First-principles data

Compound	Space group	System	Functional	Remark	Result
BaMoAsO6	P312	-	OFR2	-	density of electronic states g(E) within roughly 0.4 eV on either side of the Fermi level 0.109 states/eV per atom; DOS spin polarization near E_F 47.54 %; maximum atom-resolved spin moment 0.727 μB
RhPt₂AlGa	Cmmm, no. 65	-	PBEsol	-	cell volume per atom 14.4 Å^3/atom
In₅GaN₅As	P3m1, no. 156	-	PET-OMAD-S (machine-learned potential)	-	cell volume per atom 16.4 Å^3/atom
LiCoSi2O6	R3	-	SOGGA	-	computed band-gap energy 1.62 eV
Th₂NAsO	P1, no. 1	-	PBEsol	-	formation energy per atom -2.32 eV per atom
MgYRh₂Ge₂	P3̄m1, no. 164	-	HSE06	-	density of electronic states g(E) within roughly 0.2 eV on either side of the Fermi level 0.335 states/eV per atom; polycrystalline shear modulus in the Voigt-Reuss-Hill approximation 59.14 GPa; Hill Young's modulus E_H 151.5 GPa; elastic stiffness constant C11 230.4 GPa; elastic stiffness constant C12 94.76 GPa; elastic stiffness constant C13 61.78 GPa
BiTeSe₃	P2₁/m, no. 11	under 6 GPa pressure	PBEsol	doubtful: it relaxed to a cell whose proportions differ from the given one's by over 8%	cell volume per atom 24.5 Å^3/atom
Zn₄ScGaO₇	P6₃/mmc, no. 194	-	PBEsol	-	lowest zone-centre optic mode frequency (negative when imaginary) 34.95 cm⁻¹